Calculated properties

formula	functional	shortest interfacial Nb–Si bond, adsorbate Nb to surface Si [Å]	shortest adsorbate-surface Nb-Nb bond length [Å]	shortest interfacial C–Nb bond, adsorbate C to surface Nb [Å]	shortest interfacial H–Nb bond, adsorbate H to surface Nb [Å]	Nb-C bond length of the adsorbed species [Å]	largest C-H bond length inside the adsorbate [Å]
surface-bound Nb(CH$_3$)Cl on silicon-terminated NbSi$_2$(10$\bar{1}$2)	rev-vdW-DF2	2.58	2.99	2.60	2.23	2.25	1.13